DFT results

PBEsol gives ordered Sn₀.₁₂₅Si₀.₃₇₅Ge₀.₅ [P-43m] a computed direct band gap of 0.203 eV.

PBE predicts that InAlO₃ [R32] (+2% (10-10) biaxial strain) has a computed direct band gap of 2.701 eV.

HSE06 gives In3GaSbP3 [R3m] (-1% biaxial strain in the (0001) plane) a computed direct band gap of 0.847 eV.

HSE03 gives a sheet of Cu2SO4 a computed direct band gap of 3.786 eV.